First-principles data

GGA-PBEsol run on CoPdNi (I4mm), (110) surface, 5.5 Å film finished: electron work function = 4.94 eV
GGA-PBE run on TiNbRu2 (Fm-3m), (110) slab, 6.6 Å film finished: electron work function = 4.50 eV
rev-vdW-DF2 run on Ta2NbC3 (P-3m1), (10-10) surface, 10.9 Å film finished: electron work function = 4.57 eV
GGA-PBEsol run on γ-MoC (P-6m2), (11-20) slab, 5.8 Å film finished: electron work function = 4.31 eV; vs experimental value: MoC (phase not stated): work function = 3.8 eV
GGA-PBEsol run on CeLaAl2Si2 (Imm2), (010) slab, 4.3 Å film finished: electron work function = 3.13 eV
GGA-PBE run on Ta2B (Pbcn), (001) slab, 8.4 Å film finished: electron work function = 3.45 eV
GGA-PBE run on B19 MoPt, (100) slab, 11.3 Å film finished: electron work function = 5.06 eV
r²SCAN run on TiVC2 (P4/mmm), (110) slab, 12.6 Å film finished: electron work function = 4.11 eV
GGA-PBE run on Pb3Sn (P6_3/mmc), (0001) slab, 8.5 Å film finished: electron work function = 3.87 eV
GGA-PBEsol run on Ta2TiVC4 (C2/m), (010) surface, 7.7 Å film finished: electron work function = 3.99 eV
GGA-PBEsol run on W2MoSi6 (C222), (001) slab, 19.9 Å film finished: electron work function = 4.33 eV
WC run on Cs4NF (C2/m), (010) slab, 9.0 Å film (remark: doubtful: the pseudopotential, basis or grid may have caused an error) finished: electron work function = 0.44 eV
HSEsol run on NbP (I41md), (110) surface, 3.5 Å film (remark: doubtful) finished: electron work function = 4.28 eV
rev-vdW-DF2 run on 3R-NbS2 (R3m), sheet, 4 layers finished: electron work function = 6.25 eV
PBE+D3(BJ) run on TaMoS4 (Pmmn), sheet, 2 layers finished: electron work function = 5.94 eV
LDA run on Sc2AlN3 (Immm), (001) slab, 4.6 Å film finished: electron work function = 3.55 eV
optB88-vdW run on ordered PtGe0.5Si0.5 (Pmn2_1), (100) slab, 3.7 Å film finished: electron work function = 5.05 eV
GGA-PBEsol run on Zr2Si (I4/mcm), (101) slab, 8.2 Å film finished: electron work function = 3.40 eV
r²SCAN run on Ta2CS (R-3m), (11-20) surface, 11.3 Å film finished: electron work function = 3.96 eV
GGA-PBEsol run on rutile VO2 (P4_2/mnm), (100) slab, 9.1 Å film finished: electron work function = 5.69 eV; vs experimental value: VO2 (P21/c): work function = 4.81 eV
LDA run on MnP (Pnma), (100) slab, 5.2 Å film finished: electron work function = 5.00 eV
LDA run on Sr2CoH6 (Fm-3m), (111) slab, 8.6 Å film finished: electron work function = 1.07 eV
GGA-PBEsol run on NiAs-type CrSb, (11-20) slab, 7.9 Å film finished: electron work function = 4.51 eV
GGA-PBE run on RuCo (P-3m1), (10-10) slab, 6.9 Å film finished: electron work function = 4.73 eV